Calculated properties

UGeO4 (space group I41/a); HISS; maximum local spin moment 1.706 μ_B
V-Fe compound V3Fe (space group Pm-3n), Ni_Fe center, 1 in 8; DFT-r2SCAN; substitution energy E_sub -0.62 eV
Co-Pd-Ni compound Co3PdNi2 (space group P4/mmm), (110) face, 5.3 Å film; DFT-HSE06 (remark: doubtful: it includes the strain energy of another functional's geometry); specific surface energy 1.36 J/m2
sodium cadmium indium sulfide NaCd2InS4 (space group I-42m); DFT-PBEsol (remark: without LO-TO splitting); highest-frequency Γ mode without LO–TO splitting 311 cm^-1